DFT results

formula; space group; method; bulk modulus B [GPa]
InGeS₃; R-3; r2SCAN+rVV10; 37
Dy₂Cr₂Fe₁₂Al₃; R-3m; r2SCAN; 116
Y3HfN4; C2/m; r2SCAN; 194
Co₃NiSi₈; Pm-3m; r2SCAN; 195
orthorhombic DyCrO₃; -; r2SCAN+U; 211
Gd3Ni6Al2; Im-3m; r2SCAN; 105
AlZr4Se8; F-43m; r2SCAN; 61
Bi₇O₅F₁₁; C2; r2SCAN; 65
CuMn₂O₆; P-31m; r2SCAN; 186
Ra₂Sc₂O₅; Pbam; r2SCAN; 105
Ag₃Al₄; R-3m; r2SCAN; 100
YRhGa; Pnma; r2SCAN; 118
GaCr(BO₃)₂; R-3; r2SCAN+U; 215
ScCoRu; Imma; PBEsol; 187
Fe₂Co₃Ge; P-3m1; r2SCAN; 200
Sc₂RhIn; Fm-3m; r2SCAN; 107